Simulation summary

low-density amorphous structure of InGaZnO4 at 5.24 grams per cubic centimetre, In atom (neighbours O at 2.06, 2.13, 2.18, 2.19, 2.26 and 2.46 Å; nearest metal Zn at 2.97 Å; 5.59 Å from the defect) at an O vacancy (charge +1; the missing O was bonded to 2 In and 1 Ga; nearest metals In at 1.9 Å, In at 2.0 Å, Ga at 2.1 Å, Ga at 2.9 Å and In at 3.5 Å)
functional: LAK on r²SCAN geometries
remark: not checked against measurements; a learned potential made the glass; the isotropic part lacks core polarization; this form is never the stable one in HSE06
A_iso(¹¹⁵In): 86.0 MHz
¹¹⁵In hyperfine coupling tensor principal component (smallest in magnitude): 83.0 MHz
principal hyperfine parameter Aii of ¹¹⁵In (second largest in magnitude): 83.0 MHz
principal hyperfine parameter Aii of ¹¹⁵In (largest in magnitude): 93.0 MHz

S + Sb system (two neutral atoms in free space), lowest-energy state found, with respect to the isolated atoms
functional: scalar-relativistic Hartree-Fock
remark: not checked against measurements
V(r = 0.6 Å): 895.0 eV
V(r = 0.7 Å): 537.9 eV
V(r = 0.8 Å): 328.5 eV
V(r = 0.9 Å): 209.1 eV
V(r = 1 Å): 138.5 eV
V(r = 1.1 Å): 93.96 eV

gas-phase abstraction Pt(CH3)2(cod) + CH3 → Pt(CH2)(CH3)(cod) + CH4, cod: 1,5-cyclooctadiene
functional: transition-state theory with Eckart tunneling on r²SCAN-D4//ωB97X-D3(BJ)
remark: not checked against measurements
log10(k∞/cm³ molecule⁻¹ s⁻¹) at 100 °C: -16.4
log10(k∞/cm³ molecule⁻¹ s⁻¹) at 200 °C: -15.8
log10(k∞/cm³ molecule⁻¹ s⁻¹) at 300 °C: -15.4
log10(k∞/cm³ molecule⁻¹ s⁻¹) at 400 °C: -15.0

the gas-phase dissociation SnH2Br2 → SnH2Br + Br
functional: ωB97M-V//ωB97X-D3(BJ)
remark: not checked against measurements
D_0: 3.24 eV

hexagonal lanthanum oxide, vanadium-for-La substitution
functional: r2SCAN meta-GGA
no. of unpaired electrons for defect charge +2: 0.0
no. of unpaired electrons for defect charge +1: 1
no. of unpaired electrons for defect charge 0: 2
no. of unpaired electrons for defect charge -1: 3
no. of unpaired electrons for defect charge -2: 4
no. of unpaired electrons for defect charge -4: 4

methylated amorphous SiO2 (a model of SiOCH), with 2.8 Si-CH3 and 1.4 OH per nm², reaction [C5H7O2]* + MoO2Cl2 → Cl* + [C5H7O2]MoO2Cl* at a full inhibitor layer of acetylacetone (enol) (bound by Hacac + OH* → C5H7O2* + H2O; 0.7 per nm²), 1.45 nm² cell
functional: ωB97M-V//r²SCAN+rVV10
remark: not checked against measurements; from a constrained structure, not a true saddle; one patch of a glass that a learned potential made; the slab may have a lower form
apparent activation energy relative to the separated reactants: 1.48 eV
activation barrier from the adsorbed state: 1.99 eV

HfF4(100), reaction Hf* + 4 F* + 4 Sn(acac)2(g) → Hf vacancy + Hf(acac)4(g) + 4 SnF(acac)(g) at a top Hf atom (originally bonded to 6 F), 1.52 nm² cell
functional: rev-vdW-DF2//r²SCAN+rVV10
remark: r2SCAN+rVV10 missed its lab check on which materials etch
ΔE_rxn per atom removed (overall reaction): 1.99 eV

gaseous Sn(SH)3⁺, singlet, cation of: tris(sulfanyl)tin
functional: ωB97X-D3(BJ)
Hirshfeld atomic charge of Sn: 0.65 e
Hirshfeld charge q(SH) of each sulfanyl ligand: 0.12 e

gas-phase dissociation ZnCl2(py)⁺ → ZnCl(py)⁺ + Cl, py: pyridine
functional: ωB97M-V//ωB97X-D3(BJ)
remark: not checked against measurements
D(0 K): 0.79 eV

surface reaction Al(CH2CHCH2)(C2H5)2_ads → Al(C2H5)2_ads + CH2CHCH2_ads at the Al/Rh-terminated (110) surface of RhAl
functional: r²SCAN+rVV10//rev-vdW-DF2
remark: the same calculation in rev-vdW-DF2 missed its lab check
activation energy (Ea) relative to the adsorbed reactant state: 0.20 eV
saddle-point energy with respect to the gaseous reactant: -2.48 eV

gas-phase DI channel e⁻ + SnH2Br2 → 2e⁻ + SnHBr2⁺ + H
functional: PBE0-D3(BJ)//ωB97X-D3(BJ)
remark: not checked against measurements
reaction threshold energy from thermochemistry at 0 K: 10.81 eV

N diffusion toward the bulk at the Ru(0001) surface, 5.2 nitrogen adatoms per square nanometer (3 per cell), all left on the surface but the most weakly bound, which moves from its best buried site no deeper than 2.15 Å to its best site 2.15 to 4.3 Å deep
functional: rev-vdW-DF2 + harmonic transition-state theory
remark: not checked against measurements
log₁₀(k/s⁻¹) at 200 °C: -5.3
log₁₀(k/s⁻¹) at 300 °C: -2.1
log₁₀(k/s⁻¹) at 400 °C: 0.2

bcc W(110) / D022 Al3Nb(112) junction, listed bottom to top, 12:3 surface-cell match, strain ≤ 1%, close-packed rows parallel
functional: PBEsol + Landauer transport
remark: the same calculation in r2SCAN missed its lab check on sharp joins of pure metals; an idealized interface; sensitive to the cell, as the crystal has few channels
specific resistance (resistance × area): 9.92 fΩ m²
R̄ (incident from bottom W): 92.7 %
⟨R⟩ from the top Al3Nb side: 38.5 %
conductance per area from the Landauer formula: 0.06609 ×10¹⁵ S/m²

amorphous Si3N4 with 4.3 NH2 and 4.3 NH per nm², C atom (bonded to H and 2 C; one of 4 alike) of intact adsorbed MgCp2, coverage 0.86 per nm²
functional: PBEsol ΔSCF on r²SCAN+rVV10 geometries
remark: not checked against measurements; one small patch, and a learned potential made the glass; the surface is metastable, as it has a lower form; partly dissociated, with a bond stretched by over 18%
C 1s XPS chemical shift vs. C bonded to H, 2 C and Mg in gaseous Cp2Mg: -2.72 eV

Gd- and Nb-codoped o-ZrO2 (Pca2₁), Gd at 6.25% and Nb at 6.25% of the cation sublattice, zero stress, single Zr28Gd2Nb2O64 SQS, lowest-energy unconstrained switching path found, 32 f.u. reversed
functional: DFT (PBEsol)
remark: not checked against measurements
barrier height for polarization switching: 25.9 meV per formula unit

a 3-atom In cluster on bare MgO(100), lowest form found, unreacted with the surface
functional: rev-vdW-DF2
remark: the same calculation in r2SCAN+rVV10 missed its lab check
per-atom dissociation energy of the supported cluster into isolated adatoms: 0.75 eV
energy to remove one atom from the cluster as an isolated adatom: 1.07 eV
E_bind per atom, free-atom reference (positive = stable): 1.46 eV

LuNiGe3 [Cmmm], r2SCAN structure, axes c < a < b
functional: r²SCAN + spin-orbit coupling
ballistic conductance per unit area across the (001) plane: 0.429 ×10¹⁵ S/m²
ballistic conductance per unit area across the (100) plane: 0.455 ×10¹⁵ S/m²
ballistic conductance per unit area across the (010) plane: 0.200 ×10¹⁵ S/m²
ballistic conductance per unit area across the (110) plane: 0.448 ×10¹⁵ S/m²
ballistic conductance per unit area across the (101) plane: 0.409 ×10¹⁵ S/m²
ballistic conductance per unit area across the (011) plane: 0.423 ×10¹⁵ S/m²

amorphous In-Ga-Zn oxide (In:Ga:Zn = 10:1:1), In atom (bonded to 5 O at 2.05 to 2.33 Å), defect-free, quenched sample 2
functional: HSE06 on r²SCAN geometries
remark: such values missed their lab check, which had only other elements; a learned potential made the glass
¹¹⁵In quadrupolar coupling constant C_Q: -169 MHz

gas-phase dissociative electron attachment e⁻ + CF3CH=CHF → CF3⁻ + CHF=CH, parent molecule: (E)-1,3,3,3-tetrafluoropropene
functional: CCSD(T)//ωB97X-D3(BJ)
remark: not checked against measurements
reaction threshold energy from thermochemistry at 0 K: 3.02 eV

interfacial Si vacancy (V_Si) at SiO2/Si(001), model 3, Si side of interface 2, 3.3 Å in, site bound to 4 Si
functional: HSE06 hybrid DFT
remark: one site in one model; the defect moves or rebonds away from this site
net spin moment, q = -2: 0.00 μB
shortest Si-Si distance across the vacancy in charge state -2: 2.42 Å

the reaction Ta(CH3CH(CH2)CH3)(CH3)3Cl* → Ta(CH3)3Cl* + CH3CH(CH2)CH3* on Al-terminated Al3Ta(110)
functional: optB88-vdW//rev-vdW-DF2
remark: this method puts whole depositions too far uphill
reaction energy relative to isolated adsorbed species, without coadsorbate interactions: -1.12 eV

amorphous In-Ga-Zn-O (In:Ga:Zn = 3:1:2), In atom (bonded to 5 O; to 6 O without the defect; 2.56 Å from the defect) at an O vacancy (charge +2; the missing O was bonded to 3 In and 1 Zn; nearest metals In at 2.4 Å, In at 2.5 Å, In at 2.6 Å, Zn at 2.8 Å and In at 3.5 Å)
functional: r2SCAN meta-GGA
remark: such values missed their lab check, which had only other elements; a learned potential made the glass
¹¹⁵In quadrupolar coupling constant C_Q: -248 MHz
EFG asymmetry parameter η: 0.52

electron-attachment-induced CO loss from gas-phase Ni(CO)2(PF3) giving Ni(CO)(PF3)⁻
functional: PBE0-D3(BJ)//ωB97X-D3(BJ)
remark: not checked against measurements; the double hybrid and the other functionals disagree
reaction threshold energy from thermochemistry at 0 K: 0.80 eV

third intermediate in the aqueous cleavage of the Si-N bond of SiF3-N(SiH3)2 (a cluster model of silicon nitride) by H2F3⁻, 3 further explicit waters, etchant at 1 mol/L, associative path; at this point: adduct
functional: ωB97M-V/SMD//B3LYP-D4
Si(central)–N(leaving) Wiberg index: 0.41
IAO-derived charge of the silicon center: 1.98 e
leaving N atom charge (IAO): -1.10 e

zinc-blende SiGe [No. 216], V_Si–C_Si center, atomically ordered alloy, net magnetization 0 μB/cell (q = 0), 1 μB/cell (q = -1)
functional: DD-r²SCAN + one-dimensional multiphonon theory with HSE06 coupling
remark: the same atoms are lower as another defect; the spin is unsure; a lower electronic state was found; from an extrapolated curve; other routes probably dominate; near or past the s-wave limit, so it only shows fast capture; such values missed their lab check badly, and real capture can be far faster
hole capture cross-section σp at 300 K via direct multiphonon emission, defect charge q = -1 before capture: 9.4e-14 cm²

gas-phase reaction MoF5 → MoF4 + F
functional: ωB97M-V//PBE0-D3(BJ)
ΔH_rxn at 298 K: 386.5 kJ/mol

I/C49-TiSi2(021) (atomic adlayer, Si-terminated substrate, a < c < b), surface cell area 1.36 nm²
functional: RPBE//rev-vdW-DF2
remark: not checked against measurements; the surface itself rearranges
mean formation energy per adsorbate at 8.8 per nm², against I2(g): -0.49 eV

amorphous In-Ga-Zn oxide (In:Ga:Zn = 3:1:1), In atom (bonded to 5 O; 2.19 Å from the defect) at an O vacancy (charge +2; the missing O was bonded to 2 In and 1 Ga; nearest metals Ga at 1.9 Å, In at 2.2 Å, In at 2.2 Å, In at 3.4 Å and In at 3.8 Å)
functional: r2SCAN meta-GGA
remark: not checked against measurements; a learned potential made the glass; includes a lasting rearrangement of the glass; without the cell's charged background, about 0.2 eV higher per unit of positive charge; with the core hole its sign may differ
initial-state In 1s core-level shift (CLS) from the mean In binding energy in the defect-free film: 0.68 eV
initial-state ΔBE(In 1s) vs. the same atom without the defect: 0.23 eV

scandium trialuminide (Al3Sc) [No. 221], Cl_i
functional: LAK + defect scattering theory
remark: not checked against measurements; a host atom left its site as it relaxed
dρ_0/dc (c → 0): 24.0 μΩ cm per at.%

gaseous tris(acetylacetonato)gallium (Ga(acac)3), Ga atom (bonded to 6 O), isolated, in vacuum
functional: r²SCAN+rVV10
shortest Ga-O bond distance: 1.95 Å
d_max(Ga–O): 1.96 Å

bare TiN(100), O atom (in C5H2F5O2; bonded to H and C, and to Ti of the surface; donating an H bond to O) of reacted hexafluoroacetylacetone (enol) (split into C5H2F5O2 (on Ti) and F (on Ti)), coverage 0.86 per nm²
functional: r²SCAN on r²SCAN+rVV10 geometries
remark: other products may be lower
Bader effective charge of oxygen in the ground state: -1.27 e
Q_Bader of O (final state, incl. core-hole charge): -0.79 e
gain in QTAIM electron population of the adsorbate due to the core hole (exaggerates the charge transfer): 0.45

O + Se system (two neutral atoms in free space), best candidate found for the electronic ground state
functional: scalar-relativistic r²SCAN
energy of the highest occupied orbital at an internuclear distance of 0.45 Å: -3.56 eV
energy of the highest occupied orbital at an internuclear distance of 0.5 Å: -3.25 eV
energy of the highest occupied orbital at an internuclear distance of 0.6 Å: -3.71 eV
energy of the highest occupied orbital at an internuclear distance of 0.7 Å: -3.85 eV
energy of the highest occupied orbital at an internuclear distance of 0.8 Å: -4.27 eV
energy of the highest occupied orbital at an internuclear distance of 0.9 Å: -4.19 eV